| Crystal | Symmetry | Case | Theory | Remark | Surface energy [J/m2] |
|---|---|---|---|---|---|
| monoclinic Ir2B3 | C2/m, monoclinic | (100) surface plane, 5.2 Å thick film | r2SCAN meta-GGA | doubtful: it includes the strain energy of another functional's geometry | 1.8 |
| rhombohedral CoNiSi4 | R-3m, rhombohedral | (11-20) surface plane, 3.8 Å thick film | GGA-PBE | doubtful: it includes the strain energy of another functional's geometry | 1.5 |
| orthorhombic ordered CdS0.5Se0.5 | Pmn21, orthorhombic | (100) surface plane, 8.3 Å thick film | PET-MAD-S 1.6 (machine-learned potential) | - | 0.4 |
| CoFe2 | Cmmm | (010) surface, 11.8 Å film | PET-OMat-S (machine-learned potential) | - | 2.4 |
| Al4P2AsSb | Cm | (010) surface, 10.1 Å film | GGA-PBE | - | 0.6 |
| beta-tritin tetranitride | P63/m, hexagonal | (0001) surface plane, 8.7 Å thick film | PET-OMAD-S (machine-learned potential) | - | 1.7 |
| orthorhombic Y2Re2AlSb | Amm2, orthorhombic | (010) surface plane, 8.4 Å thick film | GGA-PBE | doubtful: it includes the strain energy of another functional's geometry | 1.6 |
| NbWMo | Fmm2 | (010) surface, 9.0 Å film | GGA-PBE | doubtful: it includes the strain energy of another functional's geometry | 2.8 |